Within DFT-r2SCAN, Mn4LuSi3N (Cmcm) is found to have a volume of 12.7 Å³/atom.
chalcopyrite CuBS2 was studied in DFT-r2SCAN, where its volume equals 14.1 Å³/atom.